Simulation summary

crystal, case, method, remark, result
scission of surface-bound Al(CH3)ClF into surface-bound AlClF and CH3 on the Al/Ir termination of IrAl(110), -, r2SCAN+rVV10//rev-vdW-DF2, this method puts whole depositions too far uphill, reaction energy (each species adsorbed separately) -0.13 eV
Si(110) surface with each topmost Si atom bonded to one H atom, "etch step (*Si)SiH3 + H(g) → *Si• + SiH4(g) (H• breaking the last Si-Si back bond; once the site has reacted with 2 H2), 1.25 nm² cell", r2SCAN+rVV10, not checked against measurements; may include the relief of strain in an etched pit, "reaction energy (from the separated reactants to the separated products) -1.99 eV; reaction energy (from the separated reactants to the adsorbed products, before desorption) -2.22 eV; desorption energy of the gaseous product 0.23 eV"
surface reaction CH2NH_ads → CHNH_ads + H_ads on single-crystal Mo(111), -, optB88-vdW//rev-vdW-DF2, not checked against measurements, reaction energy (each species adsorbed separately) 0.03 eV
otherwise H-covered diamond(001)-2×1, "reaction Cl* + H* → HCl(g) (recombinative desorption) at the two atoms of one dimer (C-Cl and C-H), 1.01 nm² cell", HSE06-D3(BJ)//r2SCAN+rVV10, not checked against measurements, reaction energy (to the separated products) 3.33 eV
Si27C18O45H54 supercell representing low-k OSG (SiCOH) with 2 terminal methyls per 3 Si, "reaction Si-CH3 + H2O → Si-OH + CH4 of one molecule with one Si-CH3 bond, at one 1.84 Å bond picked as typical, with the attacked Si bonded to 3 O and 1 C, and the leaving C to 3 H and 1 Si at angles of 110°, 111° and 111° to the bond", r2SCAN on r2SCAN+rVV10 geometries, the same calculation in r2SCAN+rVV10 missed its lab check on reaction energies; the glass is a bond-switching model, "reaction energy (from the free gas and the empty glass, with the by-product removed to the gas, negative if favourable) -1.21 eV"
reaction cyclo[C(C)CHCHCHCH]* → CHCHCHC(C)CH* on Ni-terminated δ-Ni2Si(100) (axes b < a < c), -, r2SCAN+rVV10//rev-vdW-DF2, not checked against measurements, reaction energy (each species adsorbed separately) 0.78 eV
clean Cu(111) surface, "reaction CH3O3S* → CH3O2S* + O* at a full inhibitor layer of methanesulfonic acid (bound by MeSO3H → CH3SO3* + ½ H2; 5.4 per nm²), 1.48 nm² cell", optB88-vdW//r2SCAN+rVV10, r2SCAN+rVV10 missed its lab check on layers' densities and losses; other bonds change too; the initial surface has a lower form; the products may lie far above their lowest places, reaction energy (to the adsorbed products) 0.65 eV
"NH2/NH-terminated amorphous Si3N4 (4.3 NH2/nm², 4.3 NH/nm²)", "reaction N-H* + Hf(OtBu)4 → N-Hf(OtBu)3* + tBuOH (Hf(OtBu)4 = tetrakis(tert-butoxo)hafnium) at a full inhibitor layer of acetylacetone (enol) (bound by Hacac + NH2* → C5H7O2* + NH3; 3.4 per nm²), less one molecule per cell,, 1.16 nm² cell", rev-vdW-DF2//r2SCAN+rVV10, not checked against measurements; its edge-sharing tetrahedra may be unusually reactive; one patch of a glass that a learned potential made; the slab has a lower form, reaction energy (from the separated reactants to the adsorbed products) 2.98 eV; reaction energy (from the separated reactants to the separated products) 1.70 eV
Hf(NH)I(a) → Hf(NH)(a) + I(a) on HfN(100)-Hf/N, -, r2SCAN+rVV10//rev-vdW-DF2, this method puts whole depositions too far uphill; the program warned about an electronic state, reaction energy (each species adsorbed separately) 0.78 eV
clean W(110) surface, "reaction [C6H13S]* + MoCl5 → Cl* + [C6H13S]MoCl4 at a full inhibitor layer of hexanethiol (bound by HexSH → C6H13S* + ½ H2; 6.1 per nm²), less one molecule per cell,, 1.48 nm² cell", rev-vdW-DF2//r2SCAN+rVV10, not checked against measurements; the reference layer relaxed to a lower form, reaction energy (from the separated reactants to the separated products) 1.10 eV
Rh(111): Rh(CH3C(O)CHC(CH2)O)(C2H4)2* -> Rh(C2H4)2* + CH3C(O)CHC(CH2)O*, -, r2SCAN+rVV10//rev-vdW-DF2, this method puts whole depositions too far uphill; the slab's lower magnetic state isn't used, reaction energy (each species adsorbed separately) 0.03 eV
dissociation of CH2CHCHC* into CHCHCHC* and H* on the Si-terminated TiSi(210) surface (lattice parameters b < c < a), -, rev-vdW-DF2, not checked against measurements, reaction energy (each species adsorbed separately) -0.40 eV
H-terminated GaN(0001) apart from the reaction site, "reaction NH2* + H* → NH* + H2(g) (elimination from an adsorbed fragment; the group's H leaves with the other site's H) at two neighbouring top atoms (Ga-NH2 and Ga-H), H on three top atoms in four, 1.05 nm² cell", r2SCAN+rVV10, not checked against measurements; the surface rearranged as it relaxed, "reaction energy (to the separated products) 1.46 eV; reaction energy (to the adsorbed products, before desorption) 1.24 eV; desorption energy of the gaseous product 0.22 eV"
reaction Al(CH3CH(CH2)CH3)(EtCp)* → Al(CH3CH(CH2)CH3)* + (EtCp)* on Al/Ni-terminated NiAl(110), -, r2SCAN+rVV10//rev-vdW-DF2, this method puts whole depositions too far uphill, reaction energy (each species adsorbed separately) -0.24 eV
H-free amorphous silicon oxycarbide with 9 at.% C (Si42C10O64 model), "reaction Si-C + H2 → Si-H + H-C of one molecule with one Si-C bond, at one 1.98 Å bond picked for a low transition state and for a low product, with the attacked Si bonded to 3 O and 1 C, and the leaving C to 4 Si at angles of 108°, 108° and 120° to the bond", r2SCAN on r2SCAN+rVV10 geometries, the same calculation in r2SCAN+rVV10 missed its lab check on reaction energies; the glass is a bond-switching model, "reaction energy (from the free gas and the empty glass, negative if favourable) -1.23 eV"
dried amorphous SiO2 surface exposing strained Si sites (free OH density 1.4 nm⁻²), "reaction SiHCl3 → SiCl3* + H*, 1.45 nm² cell", HSE06-D3(BJ)//r2SCAN+rVV10, not checked against measurements; one patch of a glass that a learned potential made; the slab has a lower form, reaction energy (from the separated reactants to the adsorbed products) -1.72 eV